DFT results

BaZnSbTe4 in #140 / DFT-r2SCAN / net magnetic moment: 0.00 μB per atom